DFT results

Q: What does DFT-r2SCAN give for vacancy-mediated migration of Cd in cubic RuTi (Pm-3m) (substituting for Ti, as a complex with a vacant Ti site)?
A: The Bader charge of Cd (in the lowest state) is 0.05 e, the magnetic moment of Cd (in the lowest state) is 0 μB, the relaxation volume (in the lowest state) is -2.7 Å³, the shortest Cd-Ru distance (in the lowest state) is 2.74 Å and the shortest Cd-Ti distance (in the lowest state) is 3.01 Å.

Q: What does DFT-r2SCAN give for Cd on Sc's site in Al3Sc (Pm-3m)?
A: The Bader charge of Cd is -0.37 e, the magnetic moment of Cd is 0 μB and the shortest Cd-Al distance is 2.89 Å.

Task: estimate the DFT-r2SCAN result for an additional atom of cadmium in cubic Mo3Si (Pm-3n) (kick-out configuration on an Si site).
Answer: Bader charge of Cd -0.33 e, magnetic moment of Cd 0 μB, relaxation volume 27.2 Å³, shortest Cd-Si distance 2.52 Å and shortest Cd-Mo distance 2.76 Å

Q: What does DFT-r2SCAN give for an additional atom of cadmium in trigonal Ta2C (P-3m1) (kick-out configuration on an C site)?
A: The Bader charge of Cd is -0.62 e, the magnetic moment of Cd is 0 μB, the relaxation volume is 20.4 Å³, the shortest Cd-Ta distance is 2.46 Å and the shortest Cd-C distance is 2.59 Å.

Task: estimate the r²SCAN+rVV10 result for single Cd atom on freestanding 1T-SnS2 monolayer with one S vacancy in the top S layer (at its adsorption site for approach from above).
Answer: Bader charge of Cd 0.44 e, Hirshfeld moment of Cd 0.00 μB, net spin moment 0.0 μB and shortest Cd-Sn distance 2.94 Å

Q: What does DFT-r2SCAN give for the Cd_C defect in tetragonal Ti2CN (I41/amd) (atomically ordered alloy)?
A: The Bader charge of Cd is -0.42 e, the magnetic moment of Cd is 0 μB, the relaxation volume is 16.1 Å³, the shortest Cd-Ti distance is 2.41 Å, the shortest Cd-C distance is 3.02 Å and the shortest Cd-N distance is 3.04 Å.

Q: What does r²SCAN+rVV10 give for one Cd atom on free-standing pristine monolayer 1T-HfS2 (where it lands)?
A: The Bader charge of Cd is 0.18 e, the Hirshfeld moment of Cd is 0.00 μB, the net spin moment is 0.0 μB and the shortest Cd-S distance is 3.28 Å.

Task: estimate the DFT-r2SCAN result for vacancy-mediated migration of Cd in cubic Ag (Fm-3m) (substituting for Ag, as a complex with a vacant Ag site).
Answer: Bader charge of Cd (at the transition state) 0.33 e, magnetic moment of Cd (at the transition state) 0 μB, relaxation volume (at the transition state) 0.0 Å³ and shortest Cd-Ag distance (at the transition state) 2.85 Å

Q: What does r²SCAN+rVV10 give for Cd adatom on free-standing single-layer 1T-PtSe2 with a V_Pt monovacancy (at its adsorption site for approach from above)?
A: The Bader charge of Cd is 0.37 e, the Hirshfeld moment of Cd is 0.00 μB, the net spin moment is 0.0 μB and the shortest Cd-Se distance is 2.89 Å.

Task: estimate the DFT-r2SCAN result for Na on Cd's site next to a vacancy of Te in zinc-blende CdTe (F-43m) (charge -1).
Answer: Bader charge of Cd (mean over 2 atoms 2.7 Å from the defect's centre) 0.32 e, Bader charge of Te (mean over 3 atoms 3.7 Å from the defect's centre) -0.71 e, Bader charge of Cd (one atom 4.0 Å from the defect's centre) 0.56 e, Bader charge of Te (mean over 2 atoms 4.4 Å from the defect's centre) -0.62 e, Bader charge of Te (mean over 2 atoms 4.6 Å from the defect's centre) -0.62 e and Bader charge of Cd (mean over 4 atoms 4.9 Å from the defect's centre) 0.60 e